{"compound": "CoFe₂B₂", "space_group": "#127", "system": "(101) face, 3.8 Å thin film", "method": "DFT-HSE06", "remark": "doubtful: it includes the strain energy of another functional's geometry", "surface energy per unit area [J/m^2]": 2.8}
{"compound": "Au₂Pd₅V", "space_group": "#139", "method": "DFT-PBEsol", "electronic DOS in a window of about ±0.2 eV centered on the Fermi energy [states/eV per atom]": 0.790, "Hill shear modulus [GPa]": 67.56, "Young's modulus E in the Hill approximation [GPa]": 182.3, "single-crystal elastic constant C11 [GPa]": 269.0, "single-crystal elastic constant C12 [GPa]": 165.3, "single-crystal elastic constant C13 [GPa]": 173.2}
{"compound": "stannous selenide", "space_group": "#87", "system": "(110) face, 12.1 Å thin film", "method": "DFT-HSE06", "surface energy per unit area [J/m^2]": 0.1}
{"compound": "VMo2", "space_group": "Cmcm", "method": "PET-MAD-S 1.6 (machine-learned potential)", "bulk modulus [GPa]": 186}
{"compound": "SnPd₃", "space_group": "#139", "system": "neutral tin-on-palladium antisite defect (SnPd) (site 2 of 2), supercell size: 32 atoms, chemical potential limit: Pd-rich", "method": "DFT-PBEsol", "formation enthalpy [eV]": 3.1}
{"compound": "ZnAgNiLa₂", "space_group": "#11", "method": "mBEEF", "electronic DOS in a window of about ±0.2 eV centered on the Fermi energy [states/eV per atom]": 0.773}
{"compound": "MnCr₂", "space_group": "#164", "system": "(10-10) face, 10.2 Å thin film", "method": "HISS", "remark": "doubtful: it includes the strain energy of another functional's geometry", "surface energy per unit area [J/m^2]": 3.7}
{"compound": "GaVHf", "space_group": "#129", "method": "PET-MAD-S 1.6 (machine-learned potential)", "formation enthalpy [eV per atom]": -0.4}
{"compound": "RbCdSbBr2Cl4", "space_group": "C2", "method": "DFT-PBEsol", "static εr": 11}
{"compound": "CdIn2S2Se2", "space_group": "C2", "system": "neutral In vacancy (site 1 of 2), 35-atom cell", "method": "r2SCAN+D3(BJ)", "M_tot per cell [μ_B]": 1, "maximum spin magnetic moment on a single atom [μ_B]": 0.179}
{"compound": "Zn₄Sc₅La", "space_group": "#123", "system": "(110) face, 9.4 Å thin film", "method": "DFT-r2SCAN", "surface energy per unit area [J/m^2]": 1.3}
{"compound": "NaBTiO4", "space_group": "I-4", "system": "zinc substitutional on boron, 1 in 5", "method": "PET-OMat-S (machine-learned potential)", "substitution energy E_sub [eV]": 4.0}